Computed values

Cl atom loss from gaseous ScCl3(thf) upon electron attachment to leave ScCl2(thf)⁻ as weakly associated fragments, thf: tetrahydrofuran by PBE0-D3(BJ)//ωB97X-D3(BJ) (remark: not checked against measurements) -> 0 K thermochemical limit for the reaction 5.08 eV